Calculated properties

compound  symmetry  method  remark  energy of formation [eV per atom]  expt.
WNb2TaS2O6  #8  optB88-vdW  doubtful: it includes the strain energy of another functional's geometry  -2.14  -
MoVGe4  #67  AM05  doubtful: it includes the strain energy of another functional's geometry  -0.25  -
Zn2Ag2LaSr3  #8  vdW-DF2  doubtful: it includes the strain energy of another functional's geometry  -0.36  -
VCa3N3  #63  r2SCAN+D3(BJ)  -  -1.32  -
WZrGe  #62  r²SCAN  -  -0.53  -
ordered Sn0.4Ge0.6Te  #160  LDA  -  -0.17  -
HgLi2HF6  #12  r2SCAN+SOC  doubtful: it includes the strain energy of another functional's geometry  -2.12  -
Sn3Se4  #12  MACE-MPA-0 (machine-learned potential)  -  -0.36  -
Sn6B3O9BrCl2  #146  GGA-PBEsol  -  -1.69  -
InAl3As3Sb  Cm  vdW-DF-cx  doubtful: it includes the strain energy of another functional's geometry  -0.29  -
strontium chromate  #74  r²SCAN  -  -2.45  SrCrO4 (monoclinic, P21/c): formation enthalpy = -1435 kJ/mol, or -2.479 eV/atom
MgAs2O6  #162  r2SCAN+D3(BJ)  doubtful: it includes the strain energy of another functional's geometry  -1.87  -
NbTi2TeSe5  Cm  r2SCAN+rVV10  -  -1.10  -
Ru8VTa5Sc2  #139  HSE  doubtful: it includes the strain energy of another functional's geometry  -0.70  -
NbW3Mo8  Cmmm  vdW-DF  doubtful: it includes the strain energy of another functional's geometry  -0.01  -
tricalcium tungstate  #148  GGA-PBEsol  -  -2.93  Ca3WO6 (P21/c): formation enthalpy = -2930.5 kJ/mol (298 K)
NiPdRu2SiGe3  #8  GGA-PBEsol  -  -0.42  -
ordered WTe1.5S0.5  #8  HSE  doubtful: it includes the strain energy of another functional's geometry  -0.28  -
RuAg2Br6  #148  r2SCAN+D3(BJ)  -  -0.58  -
CuNi3Ti2  #164  GGA-PBEsol  -  -0.35  -
La2LuScO6  P-6m2  r²SCAN  -  -3.74  -
WTi2B2  #127  HSE  doubtful: it includes the strain energy of another functional's geometry  -0.71  -
ordered Zr0.6Ti0.4N  #71  SOGGA  doubtful: it includes the strain energy of another functional's geometry  -1.90  -
Ca4Nb4SnGe3  Amm2  GGA-PBEsol  -  -0.43  -